crystal, symmetry, case, method, remark, energy of defect formation with the Fermi level at the gap centre [eV], ground-state defect charge for EF − EV = Eg/2 [e]
gallium(III) antimonide (GaSb), -, "substitutional sodium impurity at the gallium site, with the pure elements as reservoirs", r²SCAN+rVV10 with HSE06 band edges, an unsure finite-size correction; not checked against measurements, 1.35, -2
2H-WS2, P63/mmc, "As on S's site, with the pure elements as reservoirs", r²SCAN+rVV10 with HSE06 band edges, not checked against measurements, 1.47, -1
tetragonal hafnium(IV) oxide, -, "substitutional hydrogen impurity at the oxygen site, with the pure elements as reservoirs", r²SCAN with HSE06 band edges, not checked against measurements, 3.71, 3
triclinic ordered Hf0.5Zr0.5O2, P-1, "substitutional boron impurity at the oxygen site, an ordered alloy, on the 2i site with 1 Hf + 2 Zr + 1 O neighbours at a mean 2.20 Å, with the pure elements as reservoirs", rev-vdW-DF2 with HSE06 band edges, an unsure finite-size correction; not checked against measurements, 5.04, 5